{"compound": "Al2VO5", "space_group": "Cmcm", "method": "r2SCAN+U and HSE06", "strongest infrared line [cm-1]": 553, "strongest infrared line's intensity [km/mol]": 2420, "total infrared intensity [km/mol]": 8950, "highest polar longitudinal frequency [cm-1]": 944}
{"compound": "spinel Na2WO4", "method": "r2SCAN meta-GGA", "strongest infrared line [cm-1]": 833, "strongest infrared line's intensity [km/mol]": 1774, "total infrared intensity [km/mol]": 2547, "highest polar longitudinal frequency [cm-1]": 905}
{"compound": "Bi2MgO4", "space_group": "C2/m", "method": "r2SCAN meta-GGA", "strongest infrared line [cm-1]": 211, "strongest infrared line's intensity [km/mol]": 1586, "total infrared intensity [km/mol]": 5690, "highest polar longitudinal frequency [cm-1]": 616}
{"compound": "CaSnS3", "space_group": "R-3", "method": "r2SCAN meta-GGA", "strongest infrared line [cm-1]": 250, "strongest infrared line's intensity [km/mol]": 1141, "total infrared intensity [km/mol]": 2434, "highest polar longitudinal frequency [cm-1]": 347}
{"compound": "Ba3SnS4", "space_group": "Pmm2", "method": "r2SCAN+rVV10 and r2SCAN", "strongest infrared line [cm-1]": 138, "strongest infrared line's intensity [km/mol]": 936, "total infrared intensity [km/mol]": 3671, "highest polar longitudinal frequency [cm-1]": 262}
{"compound": "K5Nb(CN)8", "space_group": "I-4", "method": "r2SCAN meta-GGA", "strongest infrared line [cm-1]": 2074, "strongest infrared line's intensity [km/mol]": 2745, "total infrared intensity [km/mol]": 5296, "highest polar longitudinal frequency [cm-1]": 2140}
{"compound": "BaInTaO5", "space_group": "C2/c", "method": "r2SCAN meta-GGA", "strongest infrared line [cm-1]": 496, "strongest infrared line's intensity [km/mol]": 1540, "total infrared intensity [km/mol]": 9446, "highest polar longitudinal frequency [cm-1]": 737}
{"compound": "Ca4BiPO", "space_group": "I4mm", "method": "r2SCAN meta-GGA", "strongest infrared line [cm-1]": 378, "strongest infrared line's intensity [km/mol]": 1271, "total infrared intensity [km/mol]": 4495, "highest polar longitudinal frequency [cm-1]": 418}
{"compound": "CuBC4N4", "space_group": "P-43m", "method": "r2SCAN meta-GGA", "strongest infrared line [cm-1]": 2286, "strongest infrared line's intensity [km/mol]": 705, "total infrared intensity [km/mol]": 1257, "highest polar longitudinal frequency [cm-1]": 2291}
{"compound": "Ba3(BO3)As", "space_group": "P63/mmc", "method": "r2SCAN meta-GGA", "strongest infrared line [cm-1]": 1197, "strongest infrared line's intensity [km/mol]": 3608, "total infrared intensity [km/mol]": 5905, "highest polar longitudinal frequency [cm-1]": 1240}
{"compound": "Cd5Te4S", "space_group": "R3m", "method": "r2SCAN+rVV10 and r2SCAN", "strongest infrared line [cm-1]": 146, "strongest infrared line's intensity [km/mol]": 545, "total infrared intensity [km/mol]": 1678, "highest polar longitudinal frequency [cm-1]": 281}
{"compound": "12R-Rb2LiFeF6", "space_group": "R-3m", "method": "r2SCAN+U and HSE06", "strongest infrared line [cm-1]": 436, "strongest infrared line's intensity [km/mol]": 527, "total infrared intensity [km/mol]": 2525, "highest polar longitudinal frequency [cm-1]": 563}